## Ta3NbSe8 (P-3m1)
vdW-DF-cx results
remark: doubtful: it includes the strain energy of another functional's geometry
energy of mixing ΔE_mix (reference states: TaSe₂ and NbSe₂, both in space group P-3m1): -0.901 meV atom⁻¹